Relaxed structures from a DFT study of Tc on In's site in InP (F-43m)

They can include metastable forms and reference structures, such as a clean host or a free molecule. Learned potentials proposed many of the starting structures, and made any amorphous part.

A periodic cell (In127P128Tc, charge +2, net moment 2 μB), relaxed in HSE06:
256
Lattice="-11.8044 11.8044 11.8044 11.8044 -11.8044 11.8044 11.8044 11.8044 -11.8044" pbc="T T T"
In 11.759 8.859 -8.859
In 8.859 11.759 -8.859
P 7.375 7.375 -7.375
P 13.278 7.409 -7.408
P 10.334 10.334 -7.365
P 7.408 13.279 -7.408
In 5.896 5.896 -5.896
In 11.799 5.916 -5.916
In 8.842 8.842 -5.889
In 5.915 11.799 -5.916
P 7.371 4.422 -4.422
P 13.28 4.44 -4.44
P 4.422 7.371 -4.422
P 10.329 7.378 -4.425
P 7.378 10.33 -4.425
P 4.439 13.28 -4.439
In 11.804 2.959 -2.959
In 17.694 2.962 -2.962
In 14.753 5.907 -2.954
In 2.959 11.805 -2.959
In 5.906 14.753 -2.954
In 2.962 17.694 -2.962
In 5.904 2.944 -2.944
In 2.944 5.904 -2.944
In 8.85 5.898 -2.949
In 5.898 8.85 -2.949
In 11.802 8.851 -2.942
In 8.851 11.803 -2.942
P 7.387 1.477 -1.477
P 13.275 1.48 -1.48
P 19.169 1.471 -1.47
P 4.396 4.396 -1.474
P 10.331 4.429 -1.478
P 16.229 4.427 -1.475
P 1.477 7.387 -1.477
P 7.365 7.365 -1.475
P 13.282 7.376 -1.473
P 4.428 10.331 -1.477
P 10.325 10.325 -1.471
P 1.479 13.276 -1.48
P 7.376 13.282 -1.473
P 4.426 16.23 -1.475
P 1.47 19.169 -1.47
P 1.332 1.333 -1.333
Tc 0 0.001 -0.001
In 5.931 0 0
In 11.804 0 0
In 17.678 0 0
In 2.946 2.946 0.046
In 8.862 2.953 0.002
In 14.746 2.953 -0.002
In 0 5.931 0
In 5.889 5.889 0.005
In 11.804 5.902 0
In 8.845 8.845 0
In 2.953 8.863 0.002
In 0 11.805 0
In 5.902 11.805 0
In 2.953 14.746 -0.002
In 0 17.678 0
P 1.332 -1.332 1.332
P -1.333 1.333 1.332
P 7.387 -1.477 1.477
P 13.275 -1.479 1.48
P 19.169 -1.47 1.471
P 4.439 1.471 1.471
P 10.333 1.48 1.48
P 16.221 1.477 1.477
P 1.47 4.44 1.471
P 7.379 4.427 1.475
P 13.278 4.429 1.478
P -1.477 7.387 1.477
P 4.426 7.379 1.475
P 10.327 7.376 1.474
P 1.479 10.333 1.48
P 7.376 10.327 1.474
P -1.48 13.276 1.48
P 4.428 13.278 1.478
P 1.477 16.222 1.477
P -1.47 19.169 1.471
In 5.904 -2.944 2.944
In 2.946 0.046 2.946
In 0.045 2.946 2.946
In 17.705 2.944 2.944
In -2.944 5.904 2.944
In 14.759 5.898 2.949
In 11.806 8.851 2.942
In 8.851 11.806 2.942
In 5.898 14.759 2.949
In 2.944 17.705 2.944
In 11.804 -2.959 2.959
In 17.694 -2.962 2.962
In 8.862 0.002 2.953
In 14.746 -0.002 2.953
In 5.915 2.962 2.962
In 11.804 2.959 2.959
In 2.962 5.915 2.962
In 8.855 5.907 2.954
In 0.002 8.863 2.953
In 5.906 8.856 2.955
In -2.959 11.805 2.959
In 2.959 11.804 2.959
In -0.002 14.746 2.953
In -2.962 17.694 2.962
P 7.371 -4.422 4.422
P 13.28 -4.439 4.44
P 4.396 -1.474 4.396
P 10.331 -1.477 4.429
P 16.229 -1.475 4.427
P 1.47 1.471 4.44
P 7.379 1.475 4.427
P 13.278 1.478 4.429
P -1.474 4.396 4.396
P 4.429 4.43 4.43
P 10.329 4.44 4.44
P 16.237 4.422 4.422
P -4.422 7.371 4.422
P 1.475 7.379 4.427
P 7.382 7.382 4.433
P 13.279 7.378 4.425
P -1.478 10.331 4.429
P 4.439 10.329 4.44
P 10.327 10.328 4.417
P -4.44 13.28 4.44
P 1.477 13.278 4.429
P 7.378 13.279 4.425
P -1.475 16.23 4.427
P 4.422 16.238 4.422
In 5.896 -5.896 5.896
In 11.799 -5.915 5.916
In 14.753 -2.954 5.906
In 2.944 -2.944 5.904
In 8.85 -2.949 5.898
In 0 0 5.931
In 5.889 0.005 5.889
In 11.804 0 5.902
In -2.944 2.944 5.904
In 14.759 2.949 5.898
In 2.962 2.962 5.915
In 8.855 2.955 5.907
In -5.896 5.896 5.896
In 0.005 5.889 5.889
In 5.908 5.909 5.908
In 11.809 5.916 5.916
In -2.949 8.85 5.898
In 2.954 8.856 5.907
In 8.86 8.86 5.901
In -5.916 11.799 5.916
In 0 11.805 5.902
In 5.915 11.81 5.916
In -2.955 14.753 5.907
In 2.949 14.759 5.898
P 7.375 -7.375 7.375
P 13.278 -7.408 7.408
P 4.422 -4.422 7.371
P 10.329 -4.425 7.378
P 1.477 -1.477 7.387
P 7.365 -1.475 7.365
P 13.282 -1.473 7.376
P -1.477 1.477 7.387
P 4.426 1.475 7.379
P 10.327 1.474 7.376
P -4.422 4.422 7.371
P 1.475 4.427 7.379
P 7.382 4.434 7.382
P 13.279 4.425 7.378
P -7.375 7.375 7.375
P -1.476 7.365 7.365
P 4.433 7.382 7.382
P 10.33 7.409 7.408
P -4.425 10.33 7.378
P 1.473 10.327 7.376
P 7.408 10.33 7.408
P -7.408 13.279 7.408
P -1.474 13.282 7.376
P 4.425 13.279 7.378
In 8.842 -5.889 8.842
In 5.898 -2.949 8.85
In 8.845 0 8.845
In -5.889 8.842 8.842
In 0 8.845 8.845
In 11.758 -8.858 8.858
In 11.802 -2.942 8.851
In 2.953 0.002 8.863
In 11.806 2.942 8.851
In 0.002 2.953 8.863
In 5.906 2.955 8.856
In -2.949 5.898 8.85
In 2.954 5.907 8.856
In 8.86 5.901 8.86
In 5.9 8.86 8.86
In 11.85 8.858 8.859
In -8.858 11.759 8.858
In -2.942 11.803 8.851
In 2.942 11.806 8.851
In 8.858 11.85 8.858
P 10.334 -7.365 10.334
P 7.378 -4.425 10.33
P 4.428 -1.477 10.331
P 10.325 -1.471 10.325
P 1.479 1.48 10.333
P 7.376 1.474 10.327
P -1.478 4.429 10.331
P 4.439 4.44 10.329
P 10.327 4.417 10.328
P -4.425 7.378 10.33
P 1.473 7.376 10.327
P 7.408 7.409 10.33
P -7.365 10.334 10.334
P -1.471 10.325 10.325
P 4.417 10.328 10.328
P 10.472 10.472 10.472
In 8.858 -8.858 11.759
In 5.915 -5.915 11.799
In 2.959 -2.959 11.804
In 8.851 -2.942 11.802
In 0 0 11.804
In 5.902 0 11.804
In 8.851 2.942 11.806
In -2.959 2.959 11.804
In 2.959 2.959 11.804
In -5.916 5.916 11.799
In 0 5.902 11.804
In 5.915 5.916 11.81
In -8.859 8.859 11.759
In -2.942 8.851 11.802
In 2.942 8.851 11.806
In 8.858 8.859 11.85
P 7.408 -7.408 13.279
P 4.439 -4.439 13.28
P 1.479 -1.479 13.275
P 7.376 -1.473 13.282
P -1.48 1.48 13.276
P 4.428 1.478 13.278
P -4.44 4.44 13.28
P 1.477 4.429 13.278
P 7.378 4.425 13.279
P -7.409 7.409 13.278
P -1.474 7.376 13.282
P 4.425 7.378 13.279
In 2.953 -0.002 14.746
In -0.002 2.953 14.746
In 5.906 -2.954 14.753
In 5.898 2.949 14.759
In -2.955 5.907 14.753
In 2.949 5.898 14.759
P 4.426 -1.475 16.23
P 1.477 1.477 16.222
P -1.475 4.427 16.23
P 4.422 4.422 16.238
In 2.962 -2.962 17.694
In 0 0 17.678
In 2.944 2.944 17.705
In -2.962 2.962 17.694
P 1.47 -1.47 19.169
P -1.471 1.471 19.169

A periodic cell (In127P128Tc, charge +1, net moment 1 μB), relaxed in HSE06:
256
Lattice="-11.8044 11.8044 11.8044 11.8044 -11.8044 11.8044 11.8044 11.8044 -11.8044" pbc="T T T"
In 11.774 8.875 -8.875
In 8.881 11.781 -8.877
P 7.376 7.375 -7.375
P 13.277 7.411 -7.411
P 10.332 10.332 -7.37
In 5.898 5.897 -5.897
In 11.802 5.92 -5.92
In 8.849 8.846 -5.896
In 5.916 11.801 -5.918
In 8.857 14.746 -5.907
P 7.371 4.422 -4.421
P 13.279 4.44 -4.44
P 4.422 7.37 -4.421
P 10.329 7.377 -4.425
P 7.378 10.328 -4.426
P 4.438 13.279 -4.439
In 11.805 2.959 -2.959
In 17.703 2.957 -2.956
In 14.755 5.905 -2.955
In 5.899 8.85 -2.95
In 2.958 11.805 -2.958
In 5.905 14.754 -2.955
In 2.955 17.7 -2.958
In 5.899 2.944 -2.944
In 2.947 5.897 -2.942
In 8.85 5.898 -2.95
In 11.804 8.852 -2.946
In 8.851 11.803 -2.946
P 7.382 1.475 -1.475
P 13.276 1.479 -1.479
P 19.179 1.474 -1.473
P 4.398 4.395 -1.468
P 10.33 4.427 -1.476
P 16.23 4.426 -1.477
P 1.477 7.383 -1.475
P 7.366 7.365 -1.474
P 13.281 7.376 -1.474
P 4.428 10.33 -1.477
P 10.325 10.325 -1.472
P 1.479 13.277 -1.479
P 7.376 13.281 -1.474
P 4.426 16.231 -1.476
P 1.472 19.174 -1.472
P 1.347 1.335 -1.335
Tc 0 0 0
In 5.911 0 0
In 11.804 0 0
In 17.697 0 0
In 2.923 2.927 0.024
In 8.857 2.951 0.002
In 14.751 2.951 -0.001
In 0 5.918 0
In 5.888 5.886 0.004
In 11.804 5.902 0
In 8.846 8.846 0
In 2.953 8.858 0.002
In 0 11.804 0
In 5.902 11.804 0
In 2.953 14.75 -0.001
In 0 17.691 0
In 2.923 20.682 -0.023
P 1.347 -1.335 1.335
P 22.261 1.334 1.335
P 7.382 -1.475 1.475
P 13.276 -1.48 1.48
P 19.179 -1.474 1.474
P 4.429 1.474 1.474
P 10.332 1.479 1.48
P 16.226 1.475 1.475
P 1.472 4.434 1.473
P 7.378 4.426 1.477
P 13.279 4.427 1.477
P 19.21 4.395 1.468
P -1.477 7.383 1.476
P 4.426 7.378 1.476
P 10.327 7.376 1.475
P 1.479 10.332 1.479
P 7.376 10.327 1.475
P -1.479 13.277 1.479
P 4.428 13.279 1.477
P 1.476 16.225 1.476
P -1.472 19.174 1.473
In 5.899 -2.944 2.945
In 2.923 0.023 2.927
In 0.03 2.929 2.929
In 17.71 2.944 2.945
In 11.805 8.852 2.946
In 8.851 11.806 2.946
In 2.947 17.711 2.942
In 11.805 -2.959 2.959
In 17.703 -2.957 2.957
In 8.857 0.001 2.952
In 14.751 -0.002 2.952
In 5.905 2.957 2.957
In 11.804 2.959 2.959
In 2.955 5.908 2.958
In 8.854 5.905 2.955
In 14.758 5.898 2.95
In 0 8.858 2.952
In 5.905 8.854 2.955
In -2.959 11.805 2.959
In 2.958 11.804 2.959
In -0.001 14.75 2.952
In 5.899 14.759 2.95
In -2.956 17.7 2.958
P 7.371 -4.422 4.422
P 13.279 -4.44 4.44
P 4.398 -1.468 4.396
P 10.33 -1.477 4.427
P 16.23 -1.477 4.426
P 1.472 1.473 4.435
P 7.378 1.477 4.426
P 13.279 1.476 4.427
P 19.21 1.468 4.396
P -1.473 4.393 4.393
P 4.428 4.43 4.43
P 10.33 4.44 4.44
P 16.237 4.422 4.422
P -4.422 7.37 4.422
P 1.475 7.379 4.427
P 7.382 7.383 4.434
P 13.279 7.377 4.426
P -1.477 10.33 4.428
P 4.438 10.33 4.439
P 10.327 10.329 4.421
P -4.439 13.279 4.439
P 1.477 13.279 4.428
P 7.378 13.281 4.427
P -1.475 16.23 4.427
P 4.422 16.239 4.422
In 5.898 -5.898 5.898
In 11.802 -5.92 5.92
In 14.755 -2.955 5.906
In 2.947 -2.942 5.898
In 8.85 -2.95 5.899
In 0 0 5.918
In 5.888 0.003 5.887
In 11.804 0 5.902
In 14.758 2.95 5.899
In 2.955 2.958 5.908
In 8.854 2.955 5.906
In -5.899 5.897 5.898
In 0.002 5.884 5.885
In 5.906 5.907 5.907
In 11.806 5.92 5.92
In -2.951 8.849 5.899
In 14.76 8.846 5.896
In 2.954 8.854 5.906
In 8.857 8.862 5.907
In -5.917 11.801 5.918
In 0 11.804 5.903
In 5.916 11.808 5.918
In -2.954 14.754 5.906
In 2.95 14.759 5.899
P 7.376 -7.375 7.375
P 13.277 -7.412 7.412
P 4.422 -4.422 7.37
P 10.329 -4.426 7.378
P 1.477 -1.476 7.383
P 7.366 -1.475 7.366
P 13.281 -1.474 7.376
P -1.477 1.475 7.383
P 4.426 1.476 7.378
P 10.327 1.474 7.376
P -4.422 4.422 7.37
P 1.475 4.427 7.379
P 7.382 4.434 7.383
P 13.279 4.425 7.378
P -7.377 7.375 7.375
P -1.475 7.364 7.364
P 4.433 7.383 7.383
P 10.331 7.411 7.412
P -4.427 10.327 7.379
P 1.474 10.328 7.377
P 7.406 10.336 7.409
P -7.406 13.272 7.409
P -1.475 13.281 7.377
P 4.426 13.281 7.379
In 8.849 -5.896 8.847
In 5.899 -2.95 8.85
In 8.846 -0.001 8.846
In -2.951 5.899 8.85
In -5.899 8.848 8.848
In -0.001 8.845 8.845
In 11.774 -8.876 8.876
In 11.804 -2.946 8.852
In 2.953 0.001 8.859
In 11.805 2.946 8.852
In 0 2.952 8.859
In 5.905 2.955 8.854
In 2.954 5.906 8.855
In 8.857 5.907 8.863
In 5.905 8.86 8.86
In 11.835 8.875 8.876
In -2.947 11.803 8.853
In 2.947 11.806 8.853
In 8.881 11.828 8.878
P 10.332 -7.37 10.332
P 7.378 -4.427 10.328
P 4.428 -1.477 10.33
P 10.325 -1.473 10.325
P 1.479 1.479 10.332
P 7.376 1.474 10.327
P -1.477 4.428 10.33
P 4.438 4.439 10.33
P 10.327 4.421 10.329
P -4.426 7.378 10.327
P 1.474 7.377 10.328
P 7.406 7.409 10.337
P -7.375 10.331 10.331
P -1.472 10.325 10.325
P 4.422 10.33 10.33
P 10.457 10.47 10.47
In 8.881 -8.878 11.781
In 5.916 -5.918 11.801
In 2.958 -2.959 11.805
In 8.851 -2.946 11.803
In 0 0 11.805
In 5.902 0 11.805
In 8.851 2.946 11.806
In -2.959 2.958 11.805
In 2.958 2.958 11.804
In -5.917 5.918 11.801
In 0 5.902 11.805
In 5.916 5.918 11.808
In -2.947 8.853 11.803
In 2.947 8.853 11.806
In 8.881 8.877 11.828
P 4.438 -4.439 13.279
P 1.479 -1.479 13.277
P 7.376 -1.475 13.282
P -1.479 1.479 13.277
P 4.428 1.477 13.279
P -4.439 4.439 13.279
P 1.477 4.428 13.279
P 7.378 4.426 13.281
P -7.406 7.409 13.272
P -1.475 7.377 13.281
P 4.426 7.378 13.282
In 8.857 -5.907 14.747
In 5.905 -2.955 14.755
In 2.953 -0.002 14.75
In -0.001 2.952 14.75
In 5.899 2.95 14.759
In -2.954 5.906 14.754
In 2.95 5.899 14.759
P 4.426 -1.476 16.231
P 1.477 1.476 16.226
P -1.475 4.427 16.23
P 4.422 4.422 16.239
In 0 0 17.691
In 2.947 2.942 17.711
In -2.956 2.958 17.701
P 1.472 -1.473 19.174
P -1.472 1.473 19.174
In 2.923 -0.024 20.682

A periodic cell (In127P128Tc), relaxed in HSE06:
256
Lattice="-11.8044 11.8044 11.8044 11.8044 -11.8044 11.8044 11.8044 11.8044 -11.8044" pbc="T T T"
In 11.799 8.895 -8.895
In 8.894 11.8 -8.895
P 7.376 7.376 -7.376
P 13.271 7.407 -7.407
P 10.329 10.33 -7.378
P 7.407 13.271 -7.407
In 5.899 5.9 -5.9
In 11.803 5.919 -5.919
In 8.853 8.853 -5.905
In 5.919 11.803 -5.919
P 7.37 4.422 -4.422
P 13.278 4.438 -4.438
P 4.422 7.371 -4.422
P 10.327 7.378 -4.427
P 7.378 10.327 -4.427
P 4.438 13.278 -4.438
In 11.805 2.957 -2.957
In 17.709 2.951 -2.951
In 8.85 5.9 -2.952
In 14.756 5.904 -2.954
In 5.9 8.85 -2.952
In 11.804 8.853 -2.951
In 2.957 11.805 -2.957
In 8.853 11.804 -2.951
In 5.904 14.756 -2.954
In 2.951 17.709 -2.951
In 5.893 2.945 -2.946
In 2.945 5.893 -2.946
P 7.378 1.475 -1.475
P 13.278 1.478 -1.478
P 19.183 1.474 -1.474
P 4.397 4.397 -1.467
P 10.329 4.427 -1.476
P 16.231 4.426 -1.477
P 1.474 7.378 -1.475
P 7.366 7.366 -1.474
P 13.281 7.377 -1.475
P 4.427 10.329 -1.476
P 10.326 10.326 -1.474
P 1.478 13.278 -1.478
P 7.377 13.281 -1.475
P 4.426 16.231 -1.477
P 1.474 19.183 -1.474
P 1.341 1.341 -1.341
Tc 0 0 0
In 5.901 0 0
In 11.804 0 0
In 17.708 0 0
In 2.909 2.909 0.005
In 8.853 2.951 0
In 14.755 2.951 0
In 0 5.901 0
In 5.885 5.885 0.001
In 11.804 5.902 0
In 8.846 8.847 -0.001
In 2.951 8.854 0
In 0 11.804 0
In 5.902 11.804 0
In 2.951 14.755 0
In 0 17.708 0
P 1.341 -1.341 1.341
P -1.342 1.341 1.341
P 7.378 -1.475 1.475
P 13.278 -1.479 1.479
P 19.182 -1.475 1.475
P 4.426 1.474 1.475
P 10.33 1.478 1.479
P 16.23 1.475 1.475
P 1.474 4.426 1.475
P 7.377 4.426 1.477
P 13.279 4.427 1.477
P -1.475 7.378 1.475
P 4.426 7.377 1.477
P 10.328 7.377 1.475
P 1.478 10.33 1.479
P 7.377 10.328 1.475
P -1.479 13.278 1.479
P 4.427 13.28 1.477
P 1.474 16.23 1.475
P -1.475 19.183 1.475
In 5.893 -2.946 2.946
In 2.909 0.004 2.91
In 0.004 2.909 2.91
In 17.715 2.945 2.946
In -2.946 5.893 2.946
In 2.945 17.715 2.946
In 11.805 -2.958 2.958
In 17.709 -2.951 2.951
In 8.853 0 2.951
In 14.755 -0.001 2.951
In 5.899 2.951 2.951
In 11.803 2.957 2.958
In 2.951 5.899 2.951
In 8.852 5.904 2.954
In 14.758 5.9 2.952
In 0 8.854 2.951
In 5.904 8.853 2.954
In 11.804 8.853 2.951
In -2.958 11.805 2.958
In 2.957 11.803 2.958
In 8.853 11.805 2.951
In -0.001 14.755 2.951
In 5.9 14.758 2.952
In -2.951 17.709 2.951
P 7.37 -4.422 4.422
P 13.278 -4.438 4.438
P 4.397 -1.467 4.397
P 10.329 -1.477 4.427
P 16.231 -1.477 4.426
P 1.474 1.474 4.426
P 7.377 1.477 4.426
P 13.279 1.476 4.427
P -1.467 4.397 4.397
P 4.428 4.428 4.429
P 10.33 4.438 4.438
P 16.238 4.422 4.422
P -4.422 7.371 4.422
P 1.477 7.377 4.426
P 7.382 7.382 4.434
P 13.281 7.378 4.427
P -1.477 10.329 4.427
P 4.438 10.33 4.438
P 10.329 10.329 4.426
P -4.438 13.278 4.438
P 1.476 13.28 4.427
P 7.378 13.281 4.427
P -1.477 16.231 4.426
P 4.422 16.238 4.422
In 5.9 -5.9 5.9
In 11.803 -5.919 5.919
In 8.85 -2.952 5.9
In 14.756 -2.954 5.904
In 2.945 -2.946 5.893
In 0 0 5.901
In 5.885 0.001 5.885
In 11.804 0 5.902
In -2.946 2.946 5.893
In 2.951 2.951 5.9
In 8.852 2.954 5.904
In 14.758 2.951 5.9
In -5.9 5.9 5.9
In 0.001 5.885 5.885
In 5.904 5.904 5.905
In 11.805 5.919 5.919
In -2.952 8.85 5.9
In 2.954 8.853 5.904
In 8.858 8.859 5.911
In -5.92 11.803 5.919
In 0 11.804 5.902
In 5.919 11.805 5.919
In -2.954 14.756 5.904
In 2.951 14.758 5.9
P 7.376 -7.376 7.376
P 13.271 -7.407 7.407
P 4.422 -4.422 7.371
P 10.327 -4.427 7.378
P 1.474 -1.475 7.379
P 7.366 -1.474 7.367
P 13.281 -1.476 7.377
P -1.475 1.475 7.379
P 4.426 1.477 7.377
P 10.328 1.475 7.377
P -4.422 4.422 7.371
P 1.477 4.426 7.377
P 7.382 4.433 7.382
P 13.281 4.427 7.378
P -7.376 7.376 7.376
P -1.474 7.366 7.367
P 4.433 7.382 7.382
P 10.337 7.407 7.407
P -4.428 10.327 7.378
P 1.475 10.328 7.377
P 7.407 10.338 7.407
P -7.407 13.271 7.407
P -1.476 13.281 7.377
P 4.427 13.281 7.378
In 8.846 -0.001 8.847
In -0.001 8.847 8.847
In 11.799 -8.895 8.895
In 8.853 -5.905 8.854
In 5.9 -2.952 8.85
In 11.804 -2.951 8.853
In 2.951 0 8.854
In 0 2.951 8.854
In 5.904 2.954 8.853
In 11.804 2.95 8.853
In -2.952 5.9 8.85
In 2.954 5.904 8.853
In 8.858 5.911 8.859
In -5.905 8.853 8.854
In 5.911 8.859 8.859
In 11.809 8.895 8.895
In -8.895 11.8 8.895
In -2.951 11.804 8.853
In 2.95 11.804 8.853
In 8.895 11.809 8.895
P 10.33 -7.379 10.33
P 7.378 -4.427 10.327
P 4.427 -1.477 10.329
P 10.326 -1.474 10.326
P 1.478 1.478 10.331
P 7.377 1.475 10.328
P -1.477 4.427 10.329
P 4.438 4.438 10.331
P 10.329 4.426 10.33
P -4.428 7.378 10.327
P 1.475 7.377 10.328
P 7.407 7.407 10.338
P -7.379 10.33 10.33
P -1.474 10.326 10.326
P 4.426 10.329 10.33
P 10.463 10.463 10.463
In 8.894 -8.895 11.8
In 5.919 -5.92 11.804
In 2.957 -2.958 11.805
In 8.853 -2.951 11.804
In 0 0 11.804
In 5.902 0 11.804
In -2.958 2.957 11.805
In 2.957 2.957 11.803
In 8.853 2.95 11.805
In -5.92 5.919 11.804
In 0 5.902 11.804
In 5.919 5.919 11.805
In -8.895 8.895 11.8
In -2.951 8.853 11.804
In 2.95 8.853 11.805
In 8.895 8.895 11.809
P 7.407 -7.407 13.271
P 4.438 -4.438 13.278
P 1.478 -1.479 13.278
P 7.377 -1.476 13.281
P -1.479 1.478 13.278
P 4.427 1.476 13.28
P -4.438 4.438 13.278
P 1.476 4.427 13.28
P 7.378 4.427 13.282
P -7.407 7.407 13.271
P -1.476 7.377 13.281
P 4.427 7.378 13.282
In 5.904 -2.954 14.756
In 2.951 -0.001 14.755
In -0.001 2.951 14.755
In 5.9 2.951 14.758
In -2.954 5.904 14.756
In 2.951 5.9 14.758
P 4.426 -1.477 16.232
P 1.474 1.475 16.23
P -1.477 4.426 16.232
P 4.422 4.422 16.238
In 2.951 -2.951 17.709
In 0 0 17.708
In 2.945 2.945 17.715
In -2.951 2.951 17.709
P 1.474 -1.475 19.183
P -1.475 1.474 19.183
